Task: estimate the r²SCAN result for Cr7Zr6 (C2/m).
Answer: net magnetization 0.0 Bohr magnetons per atom

Task: estimate the r2SCAN+rVV10 result for Y6Sb2Te3S (C2/m).
Answer: average interband contribution to Im(ε) in the 800–2500 nm range 20

Task: estimate the r²SCAN result for ZnMnZr2 (P4/mmm).
Answer: V/N 19 Å3/atom

Task: estimate the r2SCAN+rVV10 result for GeTeSe (C2/m).
Answer: hyperbolic window width 0.47 eV and average interband contribution to Im(ε) in the 800–2500 nm range 2.4

Task: estimate the HSE result for Al2Ba3N4 (Pnna).
Answer: calculated energy band gap 2.6 eV

Task: estimate the r2SCAN+SOC result for FrCaBr3 (Pm-3m).
Answer: energy separation between the VBM and the split-off band 0.26 eV, spin splitting ΔEVB 0.00 meV, linear-in-k valence-band spin-splitting parameter 0.00 eV Å, energy separation of the spin-split conduction bands 0.00 meV and spin-splitting strength α in the conduction band 0.00 eV Å

Task: estimate the r²SCAN result for SnTiCo2 (P63/mmc).
Answer: magnitude of the Co spin magnetic moment with spin-orbit coupling 1.22 μ_B, magnitude of the Ti spin magnetic moment with spin-orbit coupling 0.24 μ_B and total spin moment (SOC included) 2.00 μB per formula unit

Q: What does r²SCAN give for Al5Ag3 (Cm)?
A: The ΔEf is 0.0 eV per atom.

Task: estimate the r²SCAN result for SnNi4 (Imma).
Answer: net magnetization 0.3 Bohr magnetons per atom

Task: estimate the r2SCAN+SOC result for Ag2CdSiTe2Se2 (C2).
Answer: spin splitting ΔEVB 12 meV, linear-in-k valence-band spin-splitting parameter 0.52 eV Å, energy separation of the spin-split conduction bands 4 meV and spin-splitting strength α in the conduction band 0.35 eV Å

Q: What does r2SCAN+rVV10 give for VCsAt3 (P63/mmc)?
A: The energy above the convex hull is 0.0 meV/atom, the mass density is 6.57 g cm⁻³ and the heat of formation with spin-orbit effects included is -0.884 eV per atom.

Task: estimate the HSE result for CsRb2SrBr5 (Immm).
Answer: calculated Eg^dir 5.00 eV and calculated SOC-corrected band gap 4.94 eV

Q: What does r2SCAN+rVV10 give for Sb4PTe7 (P-3m1)?
A: The DOS at EF with SOC is 0.33 per eV per atom.

Task: estimate the r2SCAN+rVV10 result for AgSe4 (P21/c).
Answer: density of states at the Fermi level 0.23 per eV per atom

Task: estimate the r2SCAN+U result for CrCu2Tl3F9 (C2/m).
Answer: first-neighbor distance r(Cr–F) 1.91 angstrom, first-neighbor distance r(Cu–F) 2.00 angstrom and first-neighbor distance r(Tl–F) 2.75 angstrom

Task: estimate the r2SCAN+rVV10 result for BaKSbS4 (P21/m).
Answer: conduction-band density-of-states effective mass 0.61 m_0, Nc at 300 K 1.2e+19 cm⁻³, energy offset of the second conduction band from the first 0.23 eV, hole eff. mass 0.84 m_0, hole density-of-states effective mass 4.5 m_0 and 300 K effective density of valence-band states NV 2.4e+20 cm⁻³

Q: What does r²SCAN give for LiMg4PdAu2 (R-3m)?
A: The ⟨V_Bader⟩(Li) is 3.8 Å^3, the ⟨V_Bader⟩(Mg) is 6.2 Å^3, the ⟨V_Bader⟩(Pd) is 27.1 Å^3 and the ⟨V_Bader⟩(Au) is 40.0 Å^3.

Task: estimate the r2SCAN shifted to the HSE06 gap result for Ca2ScRuO6 (P21/c).
Answer: n (λ = 589 nm, E at 20° to a) 2.44, refractive index n along [010] at λ = 589 nm 2.48 and index of refraction at 589 nm for light polarized 15° from the c-axis 2.52

Q: What does r²SCAN give for WFe4Ru (F-43m)?
A: The EFG Vzz (W) is 0.00 ×10²¹ V/m², the EFG Vzz (Fe) is -4.45 ×10²¹ V/m², the Fe-site field-gradient asymmetry parameter is 0.00 and the EFG Vzz (Ru) is 0.00 ×10²¹ V/m².

Task: estimate the r2SCAN+SOC result for Cd2KRb3H8 (P-3m1).
Answer: Eg (r2SCAN+SOC) 4.22 eV

Task: estimate the r²SCAN result for PtRhW2 (P4/mmm).
Answer: number of 5d electrons per tungsten atom in filled states 4.9, occupied W 5d band center relative to the Fermi level -3.28 eV, number of 4d electrons per rhodium atom in filled states 8.2, occupied Rh 4d band center relative to the Fermi level -3.53 eV, number of 5d electrons per platinum atom in filled states 8.7 and occupied Pt 5d band center relative to the Fermi level -4.75 eV

Q: What does r²SCAN give for K4U3O8(AsO4)2 (P21/c)?
A: The conduction-band density-of-states effective mass is 25 m_0, the Nc at 300 K is 3.2e+21 cm⁻³, the energy offset of the second conduction band from the first is 0.00 eV, the hole eff. mass is 11 m_0, the hole density-of-states effective mass is 12 m_0 and the 300 K effective density of valence-band states NV is 1.1e+21 cm⁻³.

Task: estimate the r2SCAN shifted to the HSE06 gap+SOC result for AuRbI2 (R-3m).
Answer: n⊥c (λ = 589 nm) 1.61 and index of refraction along c at a wavelength of 589 nm 1.93

Q: What does r2SCAN+rVV10 give for La2SnSe4 (C2/m)?
A: The number of 4p electrons per selenium atom in filled states is 4.6 and the occupied Se 4p band centre relative to the VBM is -2.16 eV.